Calculations on an F atom (in F3Si; bonded to Si, and to Hf of the surface) of reacted SiF4 (split into F3Si (on Hf and O) and F (on Hf)) on bare monoclinic HfO2(-111) (coverage 0.76 per nm²) with r²SCAN ΔSCF on r²SCAN+rVV10 geometries (remark: its lab check passed, but had no case like this; other products may be lower) yield a F 1s BE (vs. E_vac of the adsorbate-free surface, one-point calibration to experiment) of 693.05 eV. With TASK, we obtain for B2 CdAg (remark: not checked against measurements; the lattice has imaginary phonons at 295 K in one or more functionals) a product of bulk resistivity and electron mean free path, ρ₀λ, for constant mean free path of 9.03 ×10⁻¹⁶ Ω m². Calculations on the tellurium–vacancy pair (V_Si–Te_Si) in Si (silicon) (charge -1, spin 1/2, about Cs symmetry, nucleus: Si with 4 Si at 2.36 to 2.39 Å, 4.05 Å from the atom with the most spin, mean of 2 alike) with HSE yield a Voronoi spin population of the atom of 0.032 electrons, a spin-up minus spin-down s occupation in the atom's PAW sphere of 0.003 electrons, a l = 1 component of the spin population in the atom's PAW sphere of 0.011 electrons and an atomic d spin population ρd (PAW sphere) of 0.001 electrons. Calculations on CH3N(CH)CH3* → CH3N(CH)CH2* + H* on Cu(111) with optB88-vdW//rev-vdW-DF2 (remark: the same calculation in rev-vdW-DF2 missed its lab check) yield an activation energy (Ea) relative to the adsorbed reactant state of 1.09 eV. With HSE, we obtain for zirconium-site copper (Cu_Zr) in monoclinic zirconia (P21/c) (charge 0, spin 1/2, about C1 symmetry, nucleus: O with 2 Zr at 2.08 to 2.11 Å and 1 O at 2.38 Å, with the most spin) a l = 1 component of the spin population in the atom's PAW sphere of 0.645 electrons. With rev-vdW-DF2, we obtain for the reaction Ru(CH3)Cp(CO)2(g) + 1/3 CH3OH(g) + 37/6 O2(g) → Ru(s) + 19/3 CO2(g) + 2 CO(g) + 14/3 H2(g) (remark: this method missed its lab check, putting depositions too far uphill) an electronic energy change of the reaction, ΔE of -22.78 eV, a Gibbs free energy of reaction at 200 °C and 1 bar partial pressure of each gas of -26.58 eV, a Gibbs free energy of reaction at 300 °C and 1 bar partial pressure of each gas of -27.22 eV and a Gibbs free energy of reaction at 400 °C and 1 bar partial pressure of each gas of -27.87 eV. Calculations on the reaction Si-CH3 + H2S → Si-SH + CH4 of one molecule with one Si-CH3 bond in hydrogenated amorphous silicon carbon nitride (SiCN:H) with 39 at.% H (model composition Si36N22C28H54) (attack at the Si of one SiN2C2 unit, 1.87 Å bond picked for low final-state energy, leaving C attached to 3 H and 1 Si at 109°, 110° and 114° to this bond) with r²SCAN+rVV10 (remark: barely checked against measurements; the glass is a bond-switching model; other bonds change too; probably about 0.2 eV too low, to judge by coupled cluster on molecules) yield an energy of the activated complex relative to the free gas and the bare glass of 1.75 eV and an E_act with respect to the molecule's most favorable state next to the bond of 1.99 eV. With r²SCAN+rVV10, we obtain for Hf0.5Zr0.5O2:(Ga,Ta) in the polar Pca2₁ phase, on 12.5% and 12.5% of cation sites respectively (unstressed, one Hf12Zr12Ga4Ta4O64 special quasi-random structure, single-domain, long axis labelled 1, positive 3 along the polarization relative to the fluorite parent phase) (remark: not checked against measurements) a piezoelectric stress constant e31 of -3.57 C m⁻², a piezoelectric stress constant e32 of -2.37 C m⁻², a piezoelectric stress constant e15 of -0.51 C m⁻² and a piezoelectric stress constant e24 of 0.83 C m⁻². With r²SCAN+rVV10, we obtain for the reaction [C6H5N]H* + Ru(EtCp)2 → [C6H5N]Ru(EtCp)* + EtCpH (Ru(EtCp)2 = bis(ethylcyclopentadienyl)ruthenium) at a full inhibitor layer of aniline (bound by aniline → C6H6N* + ½ H2; 3.4 per nm²) on bare WC(0001), ending in W (0.88 nm² periodic slab model) a Bader atomic charge of the N atom taking part in the reaction, at the transition state of -1.14 e, a Bader atomic charge of the H atom taking part in the reaction, at the transition state of 0.32 e, a Bader atomic charge of the Ru atom taking part in the reaction, at the transition state of 0.78 e and a Bader atomic charge of the C atom taking part in the reaction, at the transition state of -0.16 e. Calculations on AlCl3(ads) → AlCl2(ads) + Cl(ads) on RhAl(110) with mixed Al/Rh termination with harmonic transition-state theory on optB88-vdW//rev-vdW-DF2 (remark: the same calculation in rev-vdW-DF2 missed its lab check on barriers; it probably has a faster way to split) yield a log10 of the forward rate constant in s⁻¹ at 200 °C of 12.5, a log10 of the forward rate constant in s⁻¹ at 300 °C of 12.5, a log10 of the forward rate constant in s⁻¹ at 400 °C of 12.6, a log10(k_rev/s⁻¹) at 300 °C, per site at unit coverages of 11.1 and a log10 of the reaction probability per incident gas molecule at 300 °C of 0.0. With LAK on r²SCAN geometries, we obtain for an In atom (bonded to 5 O; to 6 O without the defect; 3.15 Å from the defect) at an O vacancy holding two H (charge +2; as one H on metal and a hydroxyl; the missing O was bonded to 2 In, 1 Ga and 1 Zn; nearest metals Ga at 1.9 Å, Zn at 2.4 Å, In at 2.7 Å, In at 3.0 Å and In at 3.7 Å) in amorphous oxide with a metal composition of In:Ga:Zn = 3:2:1 (remark: such values missed their lab check, which had only other elements; a learned potential made the glass) an indium-115 quadrupolar coupling C_Q of 227 MHz. Calculations on gaseous FeCpMe(CO) (name: carbonyl(cyclopentadienyl)(methyl)iron) with ωB97X-D3(BJ) yield a Fe partial atomic charge (Hirshfeld) of 0.17 e, a Hirshfeld fragment charge of Cp of -0.01 e, a charge on the methyl ligand from Hirshfeld population analysis of -0.18 e, a charge on the carbonyl ligand from Hirshfeld population analysis of 0.02 e, a Hirshfeld spin density on Fe of 1.99 and a Hirshfeld spin density on the cyclopentadienyl ligand of 0.07.